Computed values

## formation of Ta(NH2)F2* and HF* from Ta(NH2)F3* and H* on the nitrogen-terminated (10-11) facet of ε-TaN
RPBE//rev-vdW-DF2 results
remark: freeing the products takes more than this barrier; a reactant or product has no intact minimum
energy barrier measured from the isolated adsorbed reactants: 2.43 eV

## surface reaction CCHCHCHCC* + O* ⟶ CCHCCHCC* + OH* on the Ru(10-15) slab
optB88-vdW//rev-vdW-DF2 results
remark: the same calculation in rev-vdW-DF2 missed its lab check; the barrier may be too low, as DFT didn't follow the whole path; the barrier may be far too high, as the path may not begin at the reactant's lowest pose
energy barrier measured from the isolated adsorbed reactants: 2.49 eV